Calculated properties

Calculations on a neutral Zn-on-Mo antisite in Mo2Zn9Al3 (P-3m1) (42-atom cell) with HISS (remark: doubtful: the average over energy may be far from the value at the Fermi level itself, and can even change the other way) yield a density of states within about 0.4 eV of the Fermi level of 0.182 states/eV per atom.
Calculations on a (010) slab of Ag5F6 (C2/m, no. 12) (14.6 Å thick film) with PBEsol yield a computed band gap of 0.00 eV.